compound, system, theory, remark, (0/+3) transition level above the valence band [eV], pressure coefficient of ε(+3/0) − E_V [meV/GPa], pressure coefficient of E_C − ε(+3/0) [meV/GPa]
w-aluminium nitride, "C–Sc defect pair (C_N–Sc_Al), most stable geometry for each charge state", DD-r²SCAN, its two charges lie on unlike sites or axes; not checked against measurements, 0.87, -8, 52